When InScAl3N5 in R3m (-1.2% uniaxial strain along [0001]) is calculated with PBEsol, the cell volume per atom is 12.1 Å3/atom.